According to r2SCAN meta-GGA, CuAgF3 [P21/c] has a cell volume per atom of 13 Å3/atom.
At the r2SCAN meta-GGA level, Re4NdSi2 [Pnnm] shows a density of states at the Fermi energy of 0.40 per eV per atom.
According to r²SCAN shifted to the HSE06 gap, BaRe2O8·H2O [P-1] has a direct optical absorption onset E_onset at 1 μm⁻¹ of 5.66 eV, a theoretical E_onset − Eg of 0.05 eV, a direct optical absorption onset E_onset at 10 μm⁻¹ of 5.79 eV, a direct optical absorption coefficient α at λ = 589 nm of 0.00 per μm and an ideal solar cell efficiency η (thickness L = 0.5 μm, direct absorption) of 0.0 %.
At the HSE06 hybrid DFT level, Cs2K3AuP2 [P63/mmc] shows a theoretical Eg (direct) of 1.23 eV, a theoretical band gap including spin-orbit coupling of 1.04 eV and a theoretical lowest direct energy gap with spin–orbit effects of 1.17 eV.
At the r²SCAN+rVV10 level, Bi3Co2La7 [Cmmm] shows an average Bader volume of La of 25.7 Å³, an average Bader volume of Co of 19.4 Å³ and an average Bader volume of Bi of 46.9 Å³.
At the r2SCAN meta-GGA level, PdRhFe [I4mm] shows a magnitude of CQ(Pd) of 7.05 MHz and a highest-frequency Pd NQR line of 2.12 MHz.
According to r2SCAN meta-GGA, PtCdBi2O6 [R3] has a Pt 5d electron count per atom (filled states) of 7.6, a normalized first moment of the occupied Pt 5d projected density of states about the VBM of -3.80 eV, an O 2p electron count per atom (filled states) of 5.0 and a normalized first moment of the occupied O 2p projected density of states about the VBM of -3.51 eV.
According to r2SCAN meta-GGA, CaSr2Ba [Pmm2] has a theoretical band gap of 0.0 eV.
According to r2SCAN meta-GGA, PtNaKH6 [P312] has a m* of holes parallel to the (001) plane of 1.5 m₀ and a hole effective mass along the c axis of 4.0 m₀.
At the r²SCAN+rVV10 level, C3H5N5O3Zn [Cc] shows an electron effective mass m* of 2.60 m₀.
At the r2SCAN meta-GGA level, Al6Rh5Mg [Immm] shows a Rh 4d electron count per atom (filled states) of 8.5, a band center ε_4d − EF of occupied Rh states of -3.35 eV, an Al 3p electron count per atom (filled states) of 2.2 and a band center ε_3p − EF of occupied Al states of -4.45 eV.
At the r²SCAN+U level, CoGdKO3 [Cmcm] shows a Co 3d electron count per atom (filled states) of 7.2, a normalized first moment of the occupied Co 3d projected density of states about the VBM of -3.35 eV, an O 2p electron count per atom (filled states) of 5.1 and a normalized first moment of the occupied O 2p projected density of states about the VBM of -2.74 eV.